Computed values

| Crystal | Space group | Case | Method | Remark | Result |
|---|---|---|---|---|---|
| bilayer of α-In2Se3-type Al2Se3, top layer fourfold side down and bottom layer fourfold side up, sliding from AcBbA BcCaB to AcBbA CaAbC stacking | - | sites lettered from the bottom, anions in capitals | r2SCAN+rVV10 | not checked against measurements | single-layer 2D elastic constant C11 108.7 N/m; single-layer 2D elastic constant C12 34.4 N/m |
| an O vacancy with added S near the interface of amorphous Al2O3 on β-Ga2O3(-201) | - | 1.1 Å into the amorphous Al2O3 from interface 1 | HISS | one site in one model; a lower structure may be missing; the passivant doesn't stay bonded at the defect; includes a wider rearrangement of the stack; its depth differs with its charge; not checked against measurements | passivation reaction energy (negative if exothermic) exchanging atoms with orthorhombic S8 (Fermi level at mid-gap of β-Ga2O3) 0.46 eV; passivation reaction energy (negative if exothermic) from H2S, releasing H2 (Fermi level at mid-gap of β-Ga2O3) 0.96 eV |
| HfS2 (P-3m1) with 2.08% of the Hf sites occupied by Ta (3.1×10²⁰ cm⁻³) | - | bulk layered crystal, periodic array of neutral dopants, at the undoped r2SCAN+rVV10 lattice, no spin-orbit coupling | TASK on r2SCAN+rVV10 geometries | not checked against measurements | mean energy of the majority-spin Ta d level in the conduction band above the valence band edge 2.00 eV; minimum energy of the spin-majority Ta d level in the CB, measured from the valence band maximum 1.83 eV; upper edge of the majority-spin Ta d band in the conduction band, above the VBM 2.07 eV; filling of the majority-spin Ta d level in the conduction band 0.0 %; fraction on Ta of the Ta d level in the majority-spin conduction band 39 % |
| BiSbTe3 | P2/m | C on Bi's site, an ordered alloy | HSE06 | - | nearest-neighbor C-Te distance (charge state +1) 2.06 Å; Δr(C) from the lattice site, q = +1 1.33 Å; nearest-neighbor C-Te distance (charge state 0) 2.09 Å; Δr(C) from the lattice site, q = 0 1.28 Å; nearest-neighbor C-Te distance (charge state -1) 2.23 Å; Δr(C) from the lattice site, q = -1 0.54 Å |
| Mo3Al | Pm-3n | B in an interstitial position (B_{i}), most stable site, B next to 5 Mo and 2 Al, B taken from α-rhombohedral B | PBEsol on rescaled r2SCAN geometries | not checked against measurements | E_sol (no ZPE) 2.48 eV |
| a shorted capacitor of polar (Pca21) ZrO2 (111) between Ru(0001) electrodes | - | 6 cation planes thick, hcp Ru strained to fit the film, abrupt single-domain model, polarization counted from cubic fluorite, with 1/2 O removed and 1/2 F added for each outermost cation at its top interface, at the top electrode | r2SCAN+rVV10 | this method missed its lab check; includes any change in the interface's bonding | switching-induced shift of the electron injection barrier (P away from minus toward the electrode) -0.32 eV; effective screening length λ_eff -0.039 Å |
| h-boron nitride | P63/mmc | antisite N on the B sublattice next to Mg substituting for B (N_{B}–Mg_{B}), at the measured lattice, charge 0, spin 1/2, about C1 symmetry, nucleus: N with 1 N at 1.31 Å, 1 B at 1.44 Å and 1 Mg at 1.94 Å, 1.31 Å from the atom with the most spin | r2SCAN on HSE06 geometries | - | net spin within the atom's Voronoi cell 0.195 electrons |
| wurtzite AlN | P63mc | Be on Al's site next to Mg on Al's site, charge -1, spin 1/2, about Cs symmetry | DD-PBE0 on HSE06 geometries | - | sum of Al atomic spin populations 0.00 electrons; sum of Be atomic spin populations -0.01 electrons; sum of Mg atomic spin populations 0.03 electrons; sum of N atomic spin populations 0.97 electrons |
| zinc-blende GaP | F-43m | Si on Ga's site next to Zn on Ga's site, charge 0, atom: Si with 4 P at 2.26 to 2.29 Å, part of the defect | PBEsol ΔSCF on r2SCAN geometries | such values missed their lab check; one k-point can split like atoms by about 0.3 eV; the frozen core may make Si's shifts 10 to 20% too large | Si 2p core-level binding energy shift relative to substitutional Si on the Ga site in charge state +1 -0.33 eV |
| amorphous In-Ga-Zn oxide (In:Ga:Zn = 5:1:3) | - | O atom (bonded to 2 In, 1 Ga and 1 Zn; to 3 In and 1 Zn without the defect; 1.91 Å from the defect) at an O vacancy (charge +2; the missing O was bonded to 1 In, 1 Ga and 1 Zn; nearest metals Ga at 1.8 Å, Zn at 2.1 Å, In at 2.4 Å, Zn at 3.3 Å and In at 3.4 Å) | HSE06 on r2SCAN geometries | such values missed their lab check; a learned potential made the glass | ¹⁷O QCC (C_Q) 2.46 MHz |
| amorphous ternary oxide containing indium and zinc in a mole ratio of 5 to 1 | - | O atom (bonded to 3 In; 3.35 Å from the defect) at interstitial H (charge +1; as a hydroxyl; nearest metals Zn at 2.4 Å, In at 2.6 Å, In at 2.7 Å, In at 3.0 Å and In at 3.1 Å) | HSE06 on r2SCAN geometries | such values missed their lab check; a learned potential made the glass | ¹⁷O QCC (C_Q) 6.33 MHz |
| a-InGaZnO (In:Ga:Zn = 4:1:1) | - | 12 O atoms (those within 4 Å of the defect) at an O vacancy (charge 0; the missing O was bonded to 4 In; nearest metals In at 1.8 Å, In at 2.1 Å, In at 2.2 Å, In at 2.8 Å and In at 3.5 Å) | r2SCAN | not checked against measurements; a learned potential made the glass; includes a lasting rearrangement of the glass | mean initial-state chemical shift in O 1s binding energy with respect to the same sites in the defect-free host -0.04 eV |
| a Si dangling bond (backed by three Si) with Sb in place of the Si near the interface of Al2O3 on Si(001) | - | 0.9 Å into the Si from interface 1, the upper (001) face of Si against Al2O3 | r2SCAN | one site in one model; shallow levels aren't counted | stable charge state throughout the Si band gap 0.00 e |
| H loss from SiHCl3* to give SiCl3* and H* on the Si-terminated (110) facet of Mo3Si already carrying 8.9 Cl adatoms per nm² | - | 1.35 nm² cell | r2SCAN+rVV10//rev-vdW-DF2 | the same calculation in rev-vdW-DF2 missed its lab check on clean surfaces' barriers; the layer rearranges into a higher form than its reference, and a lower one may exist; DFT didn't follow the whole path | Ea from the adsorbed reactant 2.80 eV; transition-state energy relative to the gas-phase reactant 2.40 eV |
| Ga2O3 in the amorphous state | - | Ga atom (bonded to 5 O; 2.96 Å from the defect) at interstitial H (charge -1; as H on metal; nearest metals Ga at 1.6 Å, Ga at 2.8 Å, Ga at 2.9 Å, Ga at 3.0 Å and Ga at 3.2 Å) | r2SCAN | such values missed their lab check; a learned potential made the glass; usually not the lowest form at this charge | quadrupole interaction constant C_Q of the ⁷¹Ga nucleus -14.7 MHz; electric field gradient asymmetry parameter 0.75 |
| thermal ALD of TiSi2 on Si/Ti-terminated C54-TiSi2(131) (axes a < b < c) from Ti(N(CH3)2)3Cp, then SiH2Cl2 | - | doses: 10 Pa for 2 s then 100 Pa for 10 s, with 5 s purges | a mean-field microkinetic model on RPBE//rev-vdW-DF2 (worse than guessing on published processes) | this model missed its lab check; the precursor already loosens a ligand as it lands; the model has no sink for the precursor's carbon, so any that stays limits growth; saturation is unsure, as dense layers rebuild the surface; no growth of TiSi2; that may be false, as this functional puts deposition too far uphill | net per-cycle Si growth at 400 °C 0.00 atoms/nm²; net per-cycle Ti growth at 400 °C 0.00 atoms/nm² |